DFT results

We ran GLLB-SC on Sn2GeSi7 in Cm (-1% biaxial strain in the (010) plane) and found that its directionally averaged hole effective mass (harmonic mean) is 0.178 m_0.
When a 2D slab of ZrPtS2Se2 (in-plane strain: +0.8%, biaxial) is calculated with r2SCAN, the directionally averaged hole effective mass (harmonic mean) is 0.744 m_0.
We ran PBEsol on monoclinic ordered Hg0.125Mg0.875Te in Pm, #6 and found that its directionally averaged hole effective mass (harmonic mean) is 0.372 m_0.
When monoclinic ordered Zr0.25Ti0.75O2 in Cm, #8 ((100) in-plane biaxial strain of -1%) is calculated with revPBE (remark: doubtful), the directionally averaged hole effective mass (harmonic mean) is 3.903 m_0.